[transition-state theory on rev-vdW-DF2//r²SCAN+rVV10] otherwise Br-passivated Si(001)-2×1 surface, reaction Ge2H6(g) → GeH3* + GeH3* (dissociative adsorption) at the two atoms of one dimer (bare Si and bare Si), 2.36 nm² cell (remark: r2SCAN+rVV10 missed its lab check on barriers; a lower path may exist): log10 of the rate constant of crossing the barrier in s⁻¹ (from the adsorbed state, 800 °C) = 9.2, log10 of the rate constant of crossing the barrier in s⁻¹ (from the adsorbed state, 1000 °C) = 9.6
[DFT (r2SCAN)] Ti at the Σ13 (510)[001] symmetric tilt grain boundary in bcc Mo, substituting for Mo 1.6 Å from the boundary plane, one solute atom per 0.76 nm² (remark: this method missed its lab check): segregation energy from a substitutional site in bulk Mo (negative if bound) = 0.11 eV